vdW-DF-cx run on Na2Zn2CSe [P4mm], +2.4% uniaxial strain along [001] finished: mh* (harmonic average over directions) = 0.781 mₑ
GGA-PBEsol run on Sr2HfTiO6 [#25], (010) plane strained biaxially by -1.5% (remark: doubtful) finished: mh* (harmonic average over directions) = 1.390 mₑ
r²SCAN run on Zr4S5Se3, 2D sheet, +3.2% in-plane biaxial strain finished: mh* (harmonic average over directions) = 0.257 mₑ
GGA-PBEsol run on Na2TaNbO6 [P4/mmm], -3% biaxial strain in the (001) plane (remark: doubtful) finished: mh* (harmonic average over directions) = 1.573 mₑ
GGA-PBE run on SiGe5N8 [#6], (001) plane strained biaxially by +3% (remark: doubtful) finished: mh* (harmonic average over directions) = 1.365 mₑ, energy relative to the unstrained structure = 22.37 meV per atom
revTPSS run on YAlN2 [#12] finished: mh* (harmonic average over directions) = 0.940 mₑ
WC run on NiI2, sheet finished: mh* (harmonic average over directions) = 0.509 mₑ, largest local spin magnetic moment μ_spin = 1.244 μB
GGA-PBEsol run on YGaN2 [#141] finished: mh* (harmonic average over directions) = 0.525 mₑ
GGA-PBE run on Pb2ZrSnO6 [#25] finished: mh* (harmonic average over directions) = 0.691 mₑ
r2SCAN+D3(BJ) run on Sb2Te3 [#62] finished: mh* (harmonic average over directions) = 1.509 mₑ [experimental value: Sb2Te3 (R-3m): hole mass = 0.34 m_e (300 K)]
r2SCAN+D3(BJ)-ATM run on ScInSiGeO7 [#1], (001) plane strained biaxially by +1.2% finished: mh* (harmonic average over directions) = 2.192 mₑ
GGA-PBE run on Ag2TaNbO6 [#146], ε_biax = +3.6% in the (0001) plane, all other strains zero (remark: doubtful) finished: mh* (harmonic average over directions) = 2.322 mₑ
r²SCAN run on PbSnTi2O6 [P4/mmm] finished: mh* (harmonic average over directions) = 0.377 mₑ
r²SCAN run on LiAgTaNbO6 [#146] (remark: doubtful) finished: mh* (harmonic average over directions) = 2.001 mₑ
GGA-PBEsol run on Sr2CrN3 [#2], at a pressure of 6 GPa (remark: doubtful) finished: mh* (harmonic average over directions) = 1.472 mₑ
GGA-PBE run on LuIn3O6 [#146] (remark: doubtful) finished: mh* (harmonic average over directions) = 2.277 mₑ